DFT results

PbSn<sub>5</sub>Se<sub>5</sub>S (Cm) by DFT (PBEsol) => average distance from Se to its 6 nearest neighbors 2.982 Å, average distance from S to its 6 nearest neighbors 2.912 Å
AcLaTl<sub>2</sub>TeSe<sub>3</sub> (Pm) by hybrid DFT (HSE06) => average distance from Se to its 6 nearest neighbors 3.271 Å, average distance from Te to its 6 nearest neighbors 3.333 Å
LiLuSeS (P1) by hybrid DFT (HSE06) => average distance from Se to its 6 nearest neighbors 2.787 Å
Ba2SrCaSe3S (Pm) by hybrid DFT (HSE06) => average distance from Se to its 6 nearest neighbors 3.173 Å, average distance from S to its 6 nearest neighbors 3.124 Å
Na<sub>2</sub>Sb<sub>2</sub>Se<sub>3</sub>S (Pm) by hybrid DFT (HSE06) => average distance from Se to its 6 nearest neighbors 2.953 Å, average distance from S to its 6 nearest neighbors 2.882 Å